We ran r²SCAN on Mn1 Pd6 V1 [P4/mmm, tetragonal] and found that its mean net atomic charge of V from Bader analysis is 1.30 e, its mean net atomic charge of Mn from Bader analysis is 0.97 e and its mean net atomic charge of Pd from Bader analysis is -0.38 e.